Computed values

According to DFT-PBEsol, Rb2Li2ZrS4 in P1 has an energy relative to the C222 ordering with 100% unlike pairs of 107.3 meV/atom. At the revPBE0 level, Cs2Cu2ZrTe4 in P1 (remark: doubtful: it includes the strain energy of another functional's geometry) shows an energy relative to the C222 ordering with 100% unlike pairs of 106.8 meV/atom.